crystal, case, functional, remark, "log₁₀(r(TiN(100))/r(Si₃N₄)), T = 150 °C", "log₁₀(r(TiN(100))/r(Si₃N₄)), T = 250 °C", "log₁₀(r(TiN(100))/r(Si₃N₄)), T = 350 °C"
uncovered TiN(100) vs. amorphous Si₃N₄ functionalized with NH₂ at 4.3/nm² and NH at 4.3/nm², "initial uptake of bis(cyclopentadienyl)ruthenium after the inhibitor ethanol (100 Pa; a full layer wherever it stays), precursor at 10 Pa", transition-state theory on rev-vdW-DF2//r2SCAN+rVV10 (no better than guessing on published processes), "this method missed its lab check on sticking probabilities; first steps on ideal surfaces, not a film's selectivity; one patch of a glass that a learned potential made; the slab has a lower form; this approach missed its lab check on selectivity; uptake on Si3N4 is rough; uptake on TiN(100) may be too low", -13.4, -10.6, -8.8